A 2D slab of SSe3Zr2 was studied in DFT-r2SCAN (remark: doubtful), where its average electron effective mass equals 0.45 m0.
Within DFT-PBE, Al5As7GaIn in Cm, no. 8 (+2% uniaxial strain along [010], other dimensions held) is found to have an average electron effective mass of 0.07 m0.
ZrTi3O8 in Cm (+3% biaxial strain in the (010) plane, other dimensions held) was studied in vdW-DF-C09, where its average electron effective mass equals 0.82 m0.
Within DFT-PBE, CaGe2S5Si in Cm, no. 8 is found to have an average electron effective mass of 1.51 m0.
K2HF in P4/mmm (+3% biaxial strain in the (110) plane, other dimensions held) was studied in WC, where its average electron effective mass equals 0.73 m0.
Within DFT (LDA), tetragonal BiBrO (+1.6% biaxial strain in the (001) plane) is found to have an average electron effective mass of 0.42 m0.
Within DFT-r2SCAN, a 2D slab of CdSe2Sn (+3% uniaxial strain along a shortest lattice vector, other dimensions held) is found to have an average electron effective mass of 0.33 m0.
Within revTPSS, CdSSe3Zn3 in R3m, no. 160 is found to have an average electron effective mass of 0.11 m0.
Ga3Mg2O8Sc in Cm, no. 8 (+1.5% biaxial strain in the (001) plane, other dimensions held) was studied in DFT (LDA), where its average electron effective mass equals 0.28 m0.
When BaO3Ti (P4mm) is measured, the electron mass is 6.5 m_e (n-type). Within DFT-PBEsol, tetragonal BaO3Ti (-1.5% uniaxial strain along [001]) is found to have an average electron effective mass of 0.62 m0.
Within DFT-PBEsol, a 2D slab of PdPtS4 is found to have an average electron effective mass of 0.41 m0.
Within DFT-PBE, AlCu2InO4 in P-3m1, no. 164 is found to have an average electron effective mass of 0.52 m0.